Computed values

Zr2AlN MAX phase, (21-30) face; r2SCAN meta-GGA; surface formation energy 1.9 J m⁻²
AuSi in Pnma, (010) surface; r2SCAN meta-GGA; surface formation energy 0.7 J m⁻²
PbCd2O4 in Pbam, (111) surface; r2SCAN meta-GGA; surface formation energy 0.9 J m⁻²
NbMo in Cmmm, no. 65, (010) face; r2SCAN meta-GGA; surface formation energy 2.6 J m⁻²
discandium carbide in P-3m1, no. 164, (01-12) face; r2SCAN+rVV10; surface formation energy 1.4 J m⁻²
Na3B5O8S in P21/c, (011) surface; r2SCAN meta-GGA; surface formation energy 0.6 J m⁻²
Ta2NbC3 in Immm, no. 71, (105) face; r2SCAN meta-GGA; surface formation energy 2.1 J m⁻²
RuGa2 in Fddd, (101) surface; r2SCAN meta-GGA; surface formation energy 1.7 J m⁻²
BaMg6Zn4 in P-6m2, no. 187, (30-31) face; r2SCAN meta-GGA; surface formation energy 0.8 J m⁻²
Mg2CdSe3 in Cc, no. 9, (33-1) face; r2SCAN+rVV10; surface formation energy 0.6 J m⁻²
ullmannite-type IrSbSe in P213, (210) surface; r2SCAN+rVV10; surface formation energy 1.7 J m⁻²
Ta11Pt4 in P42/mnm, (110) surface; r2SCAN meta-GGA; surface formation energy 2.9 J m⁻²
LaMg8Al4 in I4/mmm, no. 139, (112) face; r2SCAN meta-GGA; surface formation energy 0.9 J m⁻²
Sc3MgN in Pm-3m, no. 221, (100) face; r2SCAN meta-GGA; surface formation energy 1.3 J m⁻²
ZrCoGa5 in P4/mmm, (102) surface, no spin; DFT (PBEsol); surface formation energy 1.3 J m⁻²
GdHg3 in P6_3/mmc, no. 194, (30-31) face; r2SCAN meta-GGA; surface formation energy 0.7 J m⁻²
TbDy2Pd in Pnma, (010) surface; r2SCAN meta-GGA; surface formation energy 1.1 J m⁻²
YNb31N32 in Pm-3m, no. 221, (100) face; r2SCAN meta-GGA (remark: perhaps lowered by a distortion); surface formation energy 1.1 J m⁻²
Pr5Eu in Cmmm, no. 65, (001) face; r2SCAN meta-GGA; surface formation energy 0.8 J m⁻²
Tm3CdN in Pm-3m, no. 221, (211) face; r2SCAN meta-GGA; surface formation energy 1.6 J m⁻²
Hf2GaSi in P2_1/m, no. 11, (10-1) face; r2SCAN meta-GGA; surface formation energy 1.8 J m⁻²
Nb7Ga24Pb in P4/mmm, no. 123, (111) face; r2SCAN meta-GGA; surface formation energy 0.8 J m⁻²
Mg4Ti5SiO16 in Cm, no. 8, (001) face; r2SCAN meta-GGA (remark: may be polar); surface formation energy 1.0 J m⁻²
Nb5Mo5Si6 in Cm, no. 8, (11-2) face; r2SCAN meta-GGA; surface formation energy 2.5 J m⁻²